Simulation summary

TaNbC2 in P4/mmm; r2SCAN; ΔEf: -0.71 eV per atom
trogtalite (CoSe2); revTPSS (remark: doubtful: it includes the strain energy of another functional's geometry); ΔEf: -0.30 eV per atom; vs expt.: formation enthalpy = -105.5 kJ/mol (298.15 K, selected mean of calorimetric and electrochemical cell values)
calcium tin zirconium oxide CaSnZr2O6 in P4/mmm; PW91 (remark: doubtful: it includes the strain energy of another functional's geometry); ΔEf: -2.87 eV per atom
Zr-Ni compound ZrNi3 in Pm-3m; LDA; ΔEf: -0.47 eV per atom
Cd2ZnS2Se in P3m1; PET-OMAD-S (machine-learned potential); ΔEf: -0.63 eV per atom
Fe5Co2Pt2Pd in P4/mmm; PET-OMat-S (machine-learned potential); ΔEf: -0.11 eV per atom
barium calcium magnesium oxide BaCaMg2O4 in P4/mmm; MACE-MPA-0 (machine-learned potential); ΔEf: -2.52 eV per atom
lanthanum yttrium lutetium oxide La2YLuO6 in P3m1, P3m1 ordering, 10% unlike pairs; SevenNet-0 (machine-learned potential); ΔEf: -3.49 eV per atom